Calculated properties

BaBi2OSr3 (space group #71) was studied in PBEsol+D3 (remark: doubtful: the cell and its end members may not have kept one structure), where its mixing enthalpy with respect to I4/mmm Ba4Bi2O and I4/mmm Sr4Bi2O equals 54.80 meV per atom.